[DFT-r2SCAN] tetragonal W₂NbB₂ in No. 127: volume per atom = 12 A^3/atom